Calculated properties

(0001) face of wurtzite-structure ZnO after hydroxylation, carrying 5.6 OH bridges per nm², surface O atom (bonded to H and 3 Zn; level with the adsorbate-free surface's top heavy atom) beside the adsorbed product of the step OH* + EtSH → SEt* + H2O, coverage 0.92 per nm² | r2SCAN ΔSCF on r2SCAN+rVV10 geometries (remark: its lab check passed, but had no case like this; the slab has an unscreened polarization field; the product may have lower forms) | O 1s core-level shift from the substrate line (final-state part only) 1.02 eV